First-principles data

Formula; Space group; System; Functional; Remark; Result
In5Sn; R32; -; DFT (r2SCAN); -; calculated Eg 0.00 eV
CrTiWN3; P3m1; -; DFT-PBE; doubtful; D(E) averaged from about 0.4 eV below to about 0.4 eV above EF 0.760 states/eV per atom
Cd3Y2Al3; P-6m2; -; DFT-PBEsol; -; E_f 0.06 eV per atom
LiLaSb₂O₇; No. 119; biaxial ε∥ = -3%, (001) plane; DFT (LDA); -; strain component in the direction normal to (001) 4.676 %
ordered CdSe₀.₂Te₀.₈; No. 139; ε_[110] = +1%, uniaxial; DFT-PBEsol; -; avg. transverse strain εT -0.245 %
Mo₄S₄SeTe₃; No. 8; biaxial ε∥ = -0.8%, (100) plane; PBE+D3(BJ); -; electron band mass 0.78 m₀
NiCuIn; No. 156; -; SevenNet-0 (machine-learned potential); -; E_f -0.01 eV per atom
Bi₂OSCl₂; No. 115; -; r²SCAN+D4; without LO-TO splitting; highest Γ-point phonon frequency 372 cm⁻¹
SnCdO2; P4mm; -; PBE+D3(BJ); -; V/N 16.7 A^3/atom
GeHfO3; Amm2; -; DFT-PBEsol; -; hole effective mass (harmonic mean over directions) 0.749 m₀
trisodium phosphide (Na₃P); No. 225; -; HSE03; -; calculated lowest direct bandgap 1.182 eV
SbGa₂Al₃N₆; No. 8; -; MACE-MPA-0 (machine-learned potential); doubtful: the cells may differ in a second way, such as a distortion that only some of them made, so their differences needn't come from the stated change; E_f -0.75 eV per atom